First-principles data

bismuthinite (Bi2S3) | DD-RSH-CAM with spin-orbit coupling | calculated band gap 1.48 eV; vs expt.: band gap = 1.25 eV (orthorhombic)
Pb7MgTi8O24 [#221] | HSE06 hybrid DFT | calculated band gap 2.71 eV
Zn2Ni3SbO8 [#12] | HSE06 hybrid DFT | calculated band gap 1.23 eV
KNa3Ga4Se6 [C2/m] | r2SCAN+rVV10 | calculated band gap 1.74 eV
cobalt ludwigite (Co3O2(BO3)) | r2SCAN+U | calculated band gap 1.73 eV
TlBi [#11] | r2SCAN+rVV10 | calculated band gap 0.00 eV
SrPbTi2O6 [#38] | G0W0 with spin-orbit coupling | calculated band gap 3.48 eV; vs expt.: Pb0.5Sr0.5TiO3 (alloy): optical gap = 3.55 eV (film)
NaPb31Se32 [#221] | r2SCAN+rVV10 | calculated band gap 0.00 eV